Computed values

tetragonal AgCuTl₂S₄ in I4̄2m / r²SCAN / lattice constant a: 5.822 angstrom / c-axis length: 11.29 angstrom / density: 6.147 g/cc / average nearest-neighbour interatomic distance: 2.393 angstrom / shortest center-to-vertex distance in the Tl coordination polyhedron: 2.588 angstrom / longest Tl–X distance (X = first-shell neighbor): 2.588 angstrom
monoclinic BeIn₂SnAs₂P₂ in C2, at p = 3 GPa / HSE06 / lattice constant a: 12.77 angstrom / lattice parameter b: 5.650 angstrom / c-axis length: 5.647 angstrom / density: 5.163 g/cc / average nearest-neighbour interatomic distance: 2.321 angstrom / shortest center-to-vertex distance in the As coordination polyhedron: 2.264 angstrom